Formula	Space group	System	Method	Mean distance to the nearest neighbour [Å]	Distance between the film's outermost nuclei [Å]	Shortest distance between two atoms [Å]
NbWGe2Si2	C2/m	(100) surface, 12.2 Å film	DFT (r2SCAN)	2.601	10.87	2.490